Within HISS, oxygen vacancy with incorporated chlorine near the interface between amorphous La2O3 and the amorphous SiO2 beneath it (at a depth of 0.5 Å in amorphous La2O3 from interface 1) (remark: one site in one model; not checked against measurements) is found to have a reaction energy for defect passivation using Cl2 molecules as source or sink of atoms, Fermi level at the middle of the amorphous La2O3 band gap (exothermic negative) of -2.77 eV and an energy change on passivation from HCl, evolving 1/2 H2, with the Fermi level at midgap of amorphous La2O3 (exothermic < 0) of -1.75 eV.